{"formula": "Y₂Pt₂SiTe", "sg": "R3m, #160", "xc": "DFT (PBE)", "DOS within ~0.4 eV of EF [states/eV per atom]": 0.092}
{"formula": "HfZr2Ti3N6", "sg": "P3m1", "case": "O substituting for N (site 2 of 6), 16.7% O", "xc": "DFT (r2SCAN)", "DOS within ~0.4 eV of EF [states/eV per atom]": 0.385}
{"formula": "ZrCo₂", "sg": "Fd-3m, #227", "case": "Hf dopant on a Zr site (HfZr), 12.5% Hf doping", "xc": "DFT (PBE)", "DOS within ~0.4 eV of EF [states/eV per atom]": 1.238}
{"formula": "Si₂GeSn", "sg": "R3m, #160", "case": "Bi dopant on a Ge site (BiGe), 1/7 substitution", "xc": "LAK", "remark": "doubtful", "DOS within ~0.4 eV of EF [states/eV per atom]": 0.166}
{"formula": "TaMoS₂Se₂", "sg": "P-6m2, #187", "xc": "PBE+D3(BJ)", "DOS within ~0.4 eV of EF [states/eV per atom]": 0.365}
{"formula": "copper(II) oxide", "sg": "P4₂/mmc, #131", "xc": "DFT (LDA)", "DOS within ~0.4 eV of EF [states/eV per atom]": 0.553}
{"formula": "W₂MoGeSi₅", "sg": "Cm, #8", "case": "neutral Mo on the W site (MoW) (next to 3 Ge and 7 Si), 27-atom simulation cell", "xc": "DFT (PBEsol)", "DOS within ~0.4 eV of EF [states/eV per atom]": 0.146}
{"formula": "TaVN₂", "sg": "Cm, #8", "case": "C dopant on a N site (C_N) (site 2 of 6), 8.33% C doping", "xc": "DFT (PBE)", "DOS within ~0.4 eV of EF [states/eV per atom]": 0.200}
{"formula": "HfTiN₂", "sg": "P3m1, #156", "xc": "DFT (PBE)", "DOS within ~0.4 eV of EF [states/eV per atom]": 0.367}
{"formula": "W₃GeSi₅", "sg": "Fmm2, #42", "case": "Mo dopant on a W site (MoW) (next to 1 Ge and 9 Si), 1/9 substitution", "xc": "DFT (PBEsol)", "DOS within ~0.4 eV of EF [states/eV per atom]": 0.148}
{"formula": "YPdAl", "sg": "P31m, #157", "case": "Co dopant on a Pd site (CoPd) (9-fold site), 1/9 substitution", "xc": "DFT (PBE)", "DOS within ~0.4 eV of EF [states/eV per atom]": 0.684}
{"formula": "Ag₅AuInSn", "sg": "I2₁2₁2₁, #24", "xc": "r2SCAN+D3(BJ)", "remark": "doubtful", "DOS within ~0.4 eV of EF [states/eV per atom]": 0.292}
{"formula": "Ni", "sg": "Fm-3m", "xc": "DFT (PBEsol)", "DOS within ~0.4 eV of EF [states/eV per atom]": 1.561, "spin polarization around the Fermi energy [%]": -68.16, "maximum site-projected spin moment [μB]": 0.684, "experiment": "ordered moment = 0.6 μB (fcc, for Ni, 0 K, neutron diffraction)"}
{"formula": "MoW₃Te₈", "sg": "Pm, #6", "case": "neutral Te monovacancy (VTe) (site 4 of 8), 24-atom simulation cell", "xc": "optB88-vdW", "DOS within ~0.4 eV of EF [states/eV per atom]": 0.392}
{"formula": "ScCu₂N₂Cl", "sg": "P-6m2, #187", "case": "Zr dopant on a Sc site (ZrSc), 1/4 substitution", "xc": "DFT (PBEsol)", "DOS within ~0.4 eV of EF [states/eV per atom]": 0.740}
{"formula": "RhNiAs", "sg": "P4/nmm, #129", "xc": "DFT (r2SCAN)", "DOS within ~0.4 eV of EF [states/eV per atom]": 0.234}
{"formula": "HfZr", "sg": "P-6m2, #187", "case": "Sc dopant on a Zr site (ScZr), 1/18 substitution", "xc": "DFT (PBE)", "DOS within ~0.4 eV of EF [states/eV per atom]": 0.993}
{"formula": "FeCoPdNi", "sg": "Pmmm, #47", "case": "Cu dopant on a Co site (CuCo), 25% Cu doping", "xc": "WC", "DOS within ~0.4 eV of EF [states/eV per atom]": 0.772, "spin polarization around the Fermi energy [%]": -53.12, "net spin magnetization integrated over the cell [μB]": 20.54, "maximum site-projected spin moment [μB]": 2.909}
{"formula": "Sn2Ge3Si7", "sg": "P3m1", "xc": "LAK", "remark": "doubtful", "DOS within ~0.4 eV of EF [states/eV per atom]": 0.047}
{"formula": "Pt₃Sn", "sg": "R-3m, #166", "xc": "DFT (r2SCAN)", "DOS within ~0.4 eV of EF [states/eV per atom]": 0.287}
{"formula": "monoclinic Nb₆C₅", "case": "B dopant on a C site (BC) (site 1 of 3), 6.67% B doping", "xc": "DFT (PBE)", "DOS within ~0.4 eV of EF [states/eV per atom]": 0.312}
{"formula": "HfTiIr₂Si₄", "sg": "Pm, #6", "case": "Pt dopant on an Ir site (PtIr) (site 1 of 2), 1/8 substitution", "xc": "DFT (r2SCAN)", "DOS within ~0.4 eV of EF [states/eV per atom]": 0.449}
{"formula": "Hf3ZrSe4Te4", "sg": "Cm", "xc": "DFT (LDA)", "DOS within ~0.4 eV of EF [states/eV per atom]": 0.239}
{"formula": "TiMoS₂Te₂", "sg": "P-6m2, #187", "case": "Nb dopant on a Mo site (NbMo), 25% Nb doping", "xc": "PBE+D3(BJ)", "DOS within ~0.4 eV of EF [states/eV per atom]": 0.679, "spin polarization around the Fermi energy [%]": 10.21, "net spin magnetization integrated over the cell [μB]": 0.814, "maximum site-projected spin moment [μB]": 0.196}